First-principles data

formula; symmetry; system; method; remark; E(pair) − E(isolated defects) [eV]
Ta₇Nb₇V₇C₁₂P₂; P1; closely spaced impurity pair; HSE06; doubtful: it includes the strain energy of another functional's geometry; -1.331
Ge3Bi12Si2Te19; Cm; close pair; MS0; doubtful: it includes the strain energy of another functional's geometry; -0.960
Cs₄Tl₂Rh₂BrCl₁₁; Pm; closely spaced impurity pair; PBEsol; -; -0.006
AuSi7C8; Cm; close pair; r2SCAN+rVV10; doubtful: it includes the strain energy of another functional's geometry; -1.084
Pt₆Te₇I; R3m; two widely spaced dopants; PET-MAD-S 1.6 (machine-learned potential); -; 0.069
Mg₆Cd₉Bi₂Se₁₃; Cm; two widely spaced dopants; BEEF-vdW; doubtful: it includes the strain energy of another functional's geometry; 0.427
Ba₅CaSi₁₂; C2/m; two widely spaced dopants; HSE06; doubtful: it includes the strain energy of another functional's geometry; -0.030
WAu₉Sn₂; P1; closely spaced impurity pair; HSE06; doubtful: it includes the strain energy of another functional's geometry; -1.722